ordered Sc$_{3}$Ga$_{0.5}$Al$_{1.5}$BN$_{6}$ (P31m, no. 157) was studied in PBEsol (remark: doubtful: the cell and its end members may not have kept one structure), where its mixing energy relative to Sc$_{2}$GaAlN$_{4}$ and Sc$_{2}$BAlN$_{4}$ in the P3m1 structure equals -18.48 meV atom⁻¹.